{"formula": "Ba7H12At2", "sg": "P-6, No. 174", "xc": "r²SCAN shifted to the HSE06 gap", "static refractive index n(0)": 2.04, "electronic part of the relative permittivity (εel)": 4.16, "n at 589 nm": 2.12, "zero-frequency electronic birefringence Δn(0)": 0.013, "Δn at 589 nm": 0.022, "Abbe coefficient": 17}
{"formula": "CdGa2I6", "sg": "R3, No. 146", "xc": "r²SCAN+rVV10 shifted to the HSE06 gap", "static refractive index n(0)": 2.26, "electronic part of the relative permittivity (εel)": 5.10, "n at 589 nm": 2.41, "zero-frequency electronic birefringence Δn(0)": 0.105, "Δn at 589 nm": 0.098, "E_onset (direct absorption, α = 1/μm) [eV]": 3.09}
{"formula": "AgNO3", "sg": "R3m, No. 160", "xc": "r²SCAN shifted to the HSE06 gap", "static refractive index n(0)": 1.83, "electronic part of the relative permittivity (εel)": 3.35, "n at 589 nm": 1.87, "zero-frequency electronic birefringence Δn(0)": 0.342, "Δn at 589 nm": 0.378, "Abbe coefficient": 26, "measured": "AgNO3 (Pbca): refractive index 1.729 (at 589 nm)"}
{"formula": "C5H14AsF3O2P2", "sg": "P-1, No. 2", "xc": "r²SCAN+rVV10 shifted to the HSE06 gap", "static refractive index n(0)": 1.63, "electronic part of the relative permittivity (εel)": 2.66, "n at 589 nm": 1.65, "zero-frequency electronic birefringence Δn(0)": 0.037, "Δn at 589 nm": 0.040, "Abbe coefficient": 53}
{"formula": "Cr2SeS2", "sg": "Immm, No. 71", "xc": "r²SCAN shifted to the HSE06 gap", "static refractive index n(0)": 3.34, "electronic part of the relative permittivity (εel)": 11.2, "n at 589 nm": 3.37, "zero-frequency electronic birefringence Δn(0)": 0.274, "Δn at 589 nm": 2.469, "E_onset (direct absorption, α = 1/μm) [eV]": 1.47}
{"formula": "Rb2CaSe2", "sg": "Ibam, No. 72", "xc": "r²SCAN+rVV10 shifted to the HSE06 gap", "static refractive index n(0)": 1.89, "electronic part of the relative permittivity (εel)": 3.57, "n at 589 nm": 1.97, "zero-frequency electronic birefringence Δn(0)": 0.049, "Δn at 589 nm": 0.063, "Abbe coefficient": 15}
{"formula": "Rb3SmDy2S6", "sg": "C2/m, No. 12", "xc": "r²SCAN+rVV10 shifted to the HSE06 gap", "static refractive index n(0)": 2.15, "electronic part of the relative permittivity (εel)": 4.64, "n at 589 nm": 2.25, "zero-frequency electronic birefringence Δn(0)": 0.092, "Δn at 589 nm": 0.116, "Abbe coefficient": 15}
{"formula": "NdTmH2Br4", "sg": "P-6m2", "xc": "r²SCAN+rVV10 shifted to the HSE06 gap", "static refractive index n(0)": 2.08, "electronic part of the relative permittivity (εel)": 4.34, "n at 589 nm": 2.15, "zero-frequency electronic birefringence Δn(0)": 0.078, "Δn at 589 nm": 0.093, "Abbe coefficient": 25}
{"formula": "C18H22CuN4O6", "sg": "P-1, No. 2", "xc": "r²SCAN+rVV10 shifted to the HSE06 gap", "static refractive index n(0)": 1.69, "electronic part of the relative permittivity (εel)": 2.85, "n at 589 nm": 1.72, "zero-frequency electronic birefringence Δn(0)": 0.271, "Δn at 589 nm": 0.304, "Abbe coefficient": 31}
{"formula": "NaCaAlF6·H2O", "sg": "C2/c, No. 15", "xc": "r²SCAN shifted to the HSE06 gap", "static refractive index n(0)": 1.42, "electronic part of the relative permittivity (εel)": 2.01, "n at 589 nm": 1.42, "zero-frequency electronic birefringence Δn(0)": 0.017, "Δn at 589 nm": 0.017, "Abbe coefficient": 120, "measured": "refractive index 1.413 (pachnolite, single crystal, at 589 nm, optically anisotropic), size of the birefringence 0.009 (pachnolite, single crystal, at 589 nm)"}
{"formula": "C3H10Mn2N2Se2", "sg": "Cmc21, No. 36", "xc": "r²SCAN+rVV10 shifted to the HSE06 gap", "static refractive index n(0)": 1.91, "electronic part of the relative permittivity (εel)": 3.64, "n at 589 nm": 1.97, "zero-frequency electronic birefringence Δn(0)": 0.064, "Δn at 589 nm": 0.079, "Abbe coefficient": 20}
{"formula": "Cs3Ac(AsO4)2", "sg": "P-3m1, No. 164", "xc": "r²SCAN shifted to the HSE06 gap", "static refractive index n(0)": 1.69, "electronic part of the relative permittivity (εel)": 2.86, "n at 589 nm": 1.71, "zero-frequency electronic birefringence Δn(0)": 0.003, "Δn at 589 nm": 0.003, "Abbe coefficient": 53}
{"formula": "KZn2(BO3)Br2", "sg": "R32, No. 155", "xc": "r²SCAN shifted to the HSE06 gap", "static refractive index n(0)": 1.61, "electronic part of the relative permittivity (εel)": 2.58, "n at 589 nm": 1.63, "zero-frequency electronic birefringence Δn(0)": 0.046, "Δn at 589 nm": 0.050, "Abbe coefficient": 43}
{"formula": "AcInO2Se", "sg": "P21/m, No. 11", "xc": "r²SCAN shifted to the HSE06 gap", "static refractive index n(0)": 2.10, "electronic part of the relative permittivity (εel)": 4.39, "n at 589 nm": 2.18, "zero-frequency electronic birefringence Δn(0)": 0.177, "Δn at 589 nm": 0.204, "E_onset (direct absorption, α = 1/μm) [eV]": 2.87}
{"formula": "SnO", "sg": "P212121, No. 19", "xc": "r²SCAN shifted to the HSE06 gap", "static refractive index n(0)": 2.64, "electronic part of the relative permittivity (εel)": 6.97, "n at 589 nm": 2.83, "zero-frequency electronic birefringence Δn(0)": 0.399, "Δn at 589 nm": 0.186, "E_onset (direct absorption, α = 1/μm) [eV]": 1.60, "measured": "SnO (P4/nmm): refractive index 2.78 (at 589 nm)"}
{"formula": "TlAgCeBr6", "sg": "P-31c, No. 163", "xc": "r²SCAN+rVV10 shifted to the HSE06 gap", "static refractive index n(0)": 2.19, "electronic part of the relative permittivity (εel)": 4.79, "n at 589 nm": 1.92, "zero-frequency electronic birefringence Δn(0)": 0.059, "Δn at 589 nm": 0.047, "E_onset (direct absorption, α = 1/μm) [eV]": 1.61}
{"formula": "MoC3OS2Cl7", "sg": "Pc", "xc": "r²SCAN+U+rVV10 shifted to the HSE06 gap", "static refractive index n(0)": 2.02, "electronic part of the relative permittivity (εel)": 4.09, "n at 589 nm": 2.14, "zero-frequency electronic birefringence Δn(0)": 0.364, "Δn at 589 nm": 0.486, "E_onset (direct absorption, α = 1/μm) [eV]": 2.54}
{"formula": "SbICl6", "sg": "P-1, No. 2", "xc": "r²SCAN+rVV10 shifted to the HSE06 gap", "static refractive index n(0)": 1.99, "electronic part of the relative permittivity (εel)": 3.95, "n at 589 nm": 2.17, "zero-frequency electronic birefringence Δn(0)": 0.447, "Δn at 589 nm": 0.632, "E_onset (direct absorption, α = 1/μm) [eV]": 2.29}
{"formula": "Fr2RbAmCl6", "sg": "Fm-3m, No. 225", "xc": "r²SCAN+rVV10 shifted to the HSE06 gap", "static refractive index n(0)": 1.59, "electronic part of the relative permittivity (εel)": 2.53, "n at 589 nm": 1.61, "Abbe coefficient": 48, "E_onset (direct absorption, α = 1/μm) [eV]": 3.20, "theoretical excess of the optical onset over the energy gap [eV]": 0.09}
{"formula": "Ba2Cd2O2TeSe", "sg": "P3m1, No. 156", "xc": "r²SCAN+rVV10 shifted to the HSE06 gap", "static refractive index n(0)": 2.29, "electronic part of the relative permittivity (εel)": 5.23, "n at 589 nm": 2.44, "zero-frequency electronic birefringence Δn(0)": 0.150, "Δn at 589 nm": 0.201, "E_onset (direct absorption, α = 1/μm) [eV]": 2.75}
{"formula": "BaCuNpSe3", "sg": "P21/m, No. 11", "xc": "r²SCAN+rVV10 shifted to the HSE06 gap", "static refractive index n(0)": 2.70, "electronic part of the relative permittivity (εel)": 7.28, "n at 589 nm": 2.82, "zero-frequency electronic birefringence Δn(0)": 0.327, "Δn at 589 nm": 0.456, "E_onset (direct absorption, α = 1/μm) [eV]": 1.28}
{"formula": "NpZr3N6", "sg": "R-3", "xc": "r²SCAN shifted to the HSE06 gap", "static refractive index n(0)": 2.92, "electronic part of the relative permittivity (εel)": 8.52, "n at 589 nm": 3.18, "zero-frequency electronic birefringence Δn(0)": 0.020, "Δn at 589 nm": 0.035, "E_onset (direct absorption, α = 1/μm) [eV]": 2.66}
{"formula": "Ba3CuSb2O9", "sg": "Cmc21", "xc": "r²SCAN shifted to the HSE06 gap", "static refractive index n(0)": 2.04, "electronic part of the relative permittivity (εel)": 4.17, "n at 589 nm": 2.15, "zero-frequency electronic birefringence Δn(0)": 0.022, "Δn at 589 nm": 0.050, "E_onset (direct absorption, α = 1/μm) [eV]": 2.45}
{"formula": "Rb2PoI6", "sg": "I4/m", "xc": "r²SCAN shifted to the HSE06 gap + spin-orbit coupling", "static refractive index n(0)": 2.53, "electronic part of the relative permittivity (εel)": 6.38, "n at 589 nm": 3.44, "zero-frequency electronic birefringence Δn(0)": 0.103, "Δn at 589 nm": 0.027, "E_onset (direct absorption, α = 1/μm) [eV]": 1.74}
{"formula": "Sr(NH3)2I2", "sg": "C2/m, No. 12", "xc": "r²SCAN+rVV10 shifted to the HSE06 gap", "static refractive index n(0)": 1.69, "electronic part of the relative permittivity (εel)": 2.87, "n at 589 nm": 1.73, "zero-frequency electronic birefringence Δn(0)": 0.088, "Δn at 589 nm": 0.096, "Abbe coefficient": 29}
{"formula": "Na3PS4", "sg": "I-43m, No. 217", "xc": "r²SCAN shifted to the HSE06 gap", "static refractive index n(0)": 2.04, "electronic part of the relative permittivity (εel)": 4.16, "n at 589 nm": 2.10, "Abbe coefficient": 23, "E_onset (direct absorption, α = 1/μm) [eV]": 4.45, "theoretical excess of the optical onset over the energy gap [eV]": 1.05}
{"formula": "Ba3MgGeN4", "sg": "Pnna, No. 52", "xc": "r²SCAN shifted to the HSE06 gap", "static refractive index n(0)": 2.40, "electronic part of the relative permittivity (εel)": 5.78, "n at 589 nm": 2.57, "zero-frequency electronic birefringence Δn(0)": 0.029, "Δn at 589 nm": 0.042, "E_onset (direct absorption, α = 1/μm) [eV]": 2.99}
{"formula": "C18H4F10N2O", "sg": "P1", "xc": "r²SCAN+rVV10 shifted to the HSE06 gap", "static refractive index n(0)": 2.00, "electronic part of the relative permittivity (εel)": 3.99, "n at 589 nm": 2.51, "zero-frequency electronic birefringence Δn(0)": 1.025, "Δn at 589 nm": 2.031, "E_onset (direct absorption, α = 1/μm) [eV]": 2.46}
{"formula": "Na3La2PrTe6", "sg": "C2/m, No. 12", "xc": "r²SCAN+rVV10 shifted to the HSE06 gap", "static refractive index n(0)": 2.60, "electronic part of the relative permittivity (εel)": 6.76, "n at 589 nm": 2.96, "zero-frequency electronic birefringence Δn(0)": 0.145, "Δn at 589 nm": 0.235, "E_onset (direct absorption, α = 1/μm) [eV]": 2.71}
{"formula": "CaIn2As2", "sg": "R-3m, No. 166", "xc": "r²SCAN+rVV10 shifted to the HSE06 gap", "static refractive index n(0)": 3.44, "electronic part of the relative permittivity (εel)": 11.8, "n at 589 nm": 4.02, "zero-frequency electronic birefringence Δn(0)": 0.360, "Δn at 589 nm": 0.303, "E_onset (direct absorption, α = 1/μm) [eV]": 0.73}
{"formula": "YAcNpO6", "sg": "P-31c", "xc": "r²SCAN shifted to the HSE06 gap", "static refractive index n(0)": 1.97, "electronic part of the relative permittivity (εel)": 3.87, "n at 589 nm": 2.01, "zero-frequency electronic birefringence Δn(0)": 0.108, "Δn at 589 nm": 0.117, "Abbe coefficient": 31}
{"formula": "KSrCoBr5", "sg": "C2/c, No. 15", "xc": "r²SCAN+U+rVV10 shifted to the HSE06 gap", "static refractive index n(0)": 1.70, "electronic part of the relative permittivity (εel)": 2.88, "n at 589 nm": 1.73, "zero-frequency electronic birefringence Δn(0)": 0.015, "Δn at 589 nm": 0.017, "Abbe coefficient": 32}